{"formula": "SbSeI (antimony selenoiodide)", "sg": "Pnma", "case": "tellurium-for-iodine substitution, Te doping level: 12.5%", "xc": "r²SCAN+D3(BJ)", "unit-cell edge length a [Å]": 8.845, "lattice constant b [Å]": 4.145, "cell length c [Å]": 10.46, "avg. dopant–NN distance (2 neighbors) [Å]": 3.001, "relative change in volume per atom [%]": -0.395}
{"formula": "In3Ga2As2Sb3", "sg": "C2", "case": "Se substituting for As (next to 4 In), 1 in 6", "xc": "MACE-MPA-0 (machine-learned potential)", "substitution energy [eV]": -0.37}
{"formula": "AgInSiSe4", "sg": "I-4", "case": "Hf substituting for In, 1 in 5", "xc": "DFT (r2SCAN)", "calculated largest gap near EF [eV]": 1.580, "calculated HOMO-LUMO energy gap ΔEHL [eV]": 0.166}
{"formula": "H4 Ra4 S1 Te1", "sg": "Cmmm", "xc": "vdW-DF2", "arithmetic mean of the Voigt and Reuss shear moduli [GPa]": 11.57, "modulus of elasticity (Hill average) [GPa]": 30.68, "Γ-point frequency of the computational cell's topmost phonon branch [cm⁻¹]": 872.9, "E_mix (ref. Ra2TeH2 and Ra2SH2, both I4/mmm) [meV/atom]": 22.16, "Voigt-Reuss-Hill Poisson ratio ν_VRH": 0.326, "longitudinal wave speed cL in a polycrystal [km/s]": 2.731}
{"formula": "S6 Ti1 Zr2", "sg": "P-3m1", "case": "nitrogen-for-sulfur substitution (site 2 of 3), 1 of 24 replaced", "xc": "DFT-LDA", "remark": "doubtful: it includes the strain energy of another functional's geometry", "substitution energy [eV]": 1.10}
{"formula": "Bi2 Ca1 O4", "sg": "C2/m", "case": "zirconium-for-bismuth substitution, 1 of 8 replaced", "xc": "DFT (r2SCAN)", "substitution energy [eV]": -4.61}
{"formula": "Ruddlesden-Popper Ba2ZrO4", "sg": "I4/mmm", "case": "Ir substituting for Zr, 1 in 5", "xc": "DFT (r2SCAN)", "substitution energy [eV]": 8.49}
{"formula": "C3 Hf5 N3 Zr1", "sg": "P3m1", "case": "neutral hafnium monovacancy (site 5 of 5), 36-atom supercell, elemental reference states", "xc": "r²SCAN+SOC", "remark": "doubtful: it includes the strain energy of another functional's geometry", "defect formation enthalpy ΔHf [eV]": 2.79}
{"formula": "Pt2 Sn1 Y1", "sg": "P63/mmc", "xc": "SevenNet-l3i5 (machine-learned potential)", "atomic volume [Å^3/atom]": 20.6}
{"formula": "FrCuO2", "sg": "Cmcm", "case": "(100) surface, 8.2 Å film", "xc": "DFT (r2SCAN)", "specific surface energy [J m⁻²]": 0.23}
{"formula": "Ca3 Ga9 Pt2", "sg": "C2/m", "case": "magnesium-for-calcium substitution (16-fold site), 1 of 6 replaced", "xc": "hybrid DFT (HSE06)", "substitution energy [eV]": 1.69}
{"formula": "Sn6 Te5", "sg": "C2/m", "xc": "DFT (r2SCAN)", "DOS within ~0.4 eV of EF [states/eV per atom]": 0.391}
{"formula": "RhCu4Zn5", "sg": "P4/mmm", "case": "(110) surface, 6.3 Å film", "xc": "r²SCAN+SOC", "calculated VBM–CBM gap [eV]": 0.00}
{"formula": "Pb3 S4 Sn1(010) slab", "sg": "P21/m", "case": "film 6.2 angstroms in thickness", "xc": "SCAN+rVV10", "VBM depth below vacuum [eV]": 4.73}
{"formula": "ordered Si0.5Ge0.25Sn0.25", "sg": "R-3m", "case": "antimony-for-silicon substitution (next to 3 Ge and 1 Sn), 1 of 16 replaced", "xc": "r²SCAN+rVV10", "substitution energy [eV]": 0.53}
{"formula": "Al2 Ti1 V1(110) slab", "sg": "P4/mmm", "case": "film 7.7 angstroms in thickness", "xc": "HSEsol", "WF [eV]": 4.22}